Simulation summary

When the point defect In_Pt (6-fold site) in ZrPt₂Se₃Te₃ (#8) (16.7% In doping) is calculated with vdW-DF2, the N(E) within ~0.4 eV of EF is 0.311 states/eV per atom.
We ran DFT-PBE on the point defect V_S× (site 4 of 4) in NbMo₃S₈ (#25) (calculated in a cell of 24 atoms) and found that its N(E) within ~0.4 eV of EF is 0.329 states/eV per atom.
When the point defect C_N (site 1 of 2) in HfTi₂N₃ (#71) (16.7% C doping) is calculated with DFT-r2SCAN, the N(E) within ~0.4 eV of EF is 0.360 states/eV per atom.
When B substituting for C (site 2 of 4) in NbSi3C4 (P3m1) (1 in 16) is calculated with DFT-r2SCAN, the N(E) within ~0.4 eV of EF is 0.265 states/eV per atom.